| crystal | space group | system | theory | result |
|---|---|---|---|---|
| MgSiO3 | R3c | at 6 GPa | r²SCAN | change in volume -2.304 % |
| GaMo₂C | P6̄m2, No. 187 | - | SCAN | volume 12.9 Å³ per atom |